DFT results

We ran r²SCAN+rVV10 on the band of the symmetric Si-Cl stretch of Cl bonded to Ru and Si (mixed with the Ru-Si stretch of Si bonded to three Cl and Ru; one mode per cell) at the reacting site after the step SiCl4 → SiCl3* + Cl* on bare (0001)-oriented Ru (cell area 1.0 nm²) (remark: the product may have lower forms) and found that its mean internuclear distance r of the bonds taking part in the stretch is 2.177 Å, its bond-projected interatomic force constant in Cartesian coordinates is 6.4 eV/Å² and its participation of the named motion in the band is 57 %. We ran r²SCAN+rVV10 on the band of the C-O stretch of CO bonded to Ru (the lower in wavenumber of 2 such; one mode per cell) at the reacting site after the step Ru(dmbd)(CO)3 → Ru(dmbd)(CO)2* + CO (dmbd = 2,3-dimethylbutadiene) on β-Si3N4(0001) surface terminated with 6.0 NH2 and 6.0 NH per nm² (cell area 1.5 nm²) (remark: the product may have lower forms) and found that its mean internuclear distance r of the bonds taking part in the stretch is 1.162 Å and its bond-projected interatomic force constant in Cartesian coordinates is 91.5 eV/Å². We ran r²SCAN+rVV10 on the band of the O-H stretch of weakly hydrogen-bonded OH bonded to three La (the higher in wavenumber of 2 such; 2 modes per cell) at the reacting site after the step O-H* + HfCl4 → O-HfCl3* + HCl on hydroxylated hexagonal La2O3(0001) surface with 10.0 OH/nm² (cell area 1.2 nm²) (remark: one of several forms of this termination; the product may have lower forms) and found that its mean internuclear distance r of the bonds taking part in the stretch is 0.963 Å, its bond-projected interatomic force constant in Cartesian coordinates is 48.9 eV/Å² and its H···Cl hydrogen-bond length is 2.50 Å. We ran r²SCAN+rVV10 on the band of the O-H stretch of OH bonded to Ga (4 modes per cell) at the reacting site before the step O-H* + SiMe3(NMe2) → O-SiMe3* + HNMe2 on OH/H-terminated GaAs(110) (one OH on each surface Ga, one H on each surface As) (cell area 1.4 nm²) and found that its mean internuclear distance r of the bonds taking part in the stretch is 0.964 Å and its bond-projected interatomic force constant in Cartesian coordinates is 49.4 eV/Å².